According to r²SCAN, K3Na3N2O8 [Pbcn] has an electric field gradient V_zz at N of -0.132 ×10²¹ V/m², an EFG asymmetry parameter η at the N site of 0.71, a magnitude of the N quadrupole coupling constant of 0.065 MHz and a highest ν_NQR(N) of 0.061 MHz.
According to r²SCAN+rVV10, C13H9ClCu2N4 [P-1] has an electric field gradient V_zz at Cl of -6.22 ×10²¹ V/m², an EFG asymmetry parameter η at the Cl site of 0.27, a magnitude of the Cl quadrupole coupling constant of 12.3 MHz and a highest ν_NQR(Cl) of 6.22 MHz.
According to r²SCAN, tetragonal BaAg2Si2 [P4/nmm, no. 129] has an electric field gradient V_zz at Ba of 2.74 ×10²¹ V/m², an EFG asymmetry parameter η at the Ba site of 0.00, a magnitude of the Ba quadrupole coupling constant of 15.6 MHz and a highest ν_NQR(Ba) of 7.81 MHz.
According to r²SCAN, cubic LiPt7 [Fm-3m, no. 225] has an electric field gradient V_zz at Li of 0.00 ×10²¹ V/m².